Simulation summary

Calculations on a (1 0 1)-oriented tetragonal Cu2AlBSe4 surface [I-4] (outermost layer Cu, subsurface Se, from the bulk band edges) with HSE06 yield an electron affinity of 2.99 eV.

With r2SCAN+rVV10, we obtain for a (0001)-oriented rhombohedral RbTmS2 surface [R-3m] (outermost layer a half-occupied layer of Rb, subsurface S, from the bulk band edges) (remark: The ionisation energy lies outside the usual range, so it may be wrong; 4f levels left out) an electron affinity of -0.96 eV.